DFT results

Formula & System & Theory & Remark & Initial-state O 1s binding-energy shift (relative to its element's mean in the defect-free film) [eV] & Initial-state O 1s binding-energy shift (relative to the same atom without the defect) [eV] \\
\hline
amorphous In-Ga-Zn oxide (In:Ga:Zn = 1:4:1) & O atom (bonded to 1 In, 2 Ga and 1 Zn; 2.88 Å from the defect) at an O vacancy (charge +2; the missing O was bonded to 1 In, 1 Ga and 1 Zn; nearest metals Zn at 2.2 Å, In at 2.4 Å, Ga at 2.7 Å, Ga at 3.2 Å and Ga at 3.8 Å) & DFT (r2SCAN) & not checked against measurements; a learned potential made the glass; without the cell's charged background, about 0.2 eV higher per unit of positive charge; with the core hole its sign may differ & 0.83 & 0.26 \\